Calculated properties

Crystal & Case & Method & Remark & Result \\
\hline
WOF$_3$(ads) on Si-terminated t-WSi$_2$(112) (O precoverage = 12.9 nm⁻²) & 1.24 nm² cell & rev-vdW-DF2 & the surface itself rearranges; the layer rearranges into a higher form than its reference, and a lower one may exist; may include a further rebuilding of the surface & shortest bond from adsorbate W to surface Si 2.55 Å; shortest bond from adsorbate W to surface W 2.58 Å; shortest bond from adsorbate F to surface Si 1.68 Å; shortest bond from adsorbate O to surface Si 1.69 Å; longest W-F bond length within the adsorbate 2.36 Å; W-O bond length within the adsorbate 2.18 Å \\
adsorbed WOCl$_4$ on clean CoSi$_2$(111) with a Si–Co–Si triple layer as the outermost layer & coverage 0.91 per nm², intact & vdW-DF2 & partly dissociated, with a bond stretched by over 18%; at best metastable, as a reacted form is lower in r2SCAN+rVV10 & shortest bond from adsorbate W to surface Si 2.59 Å \\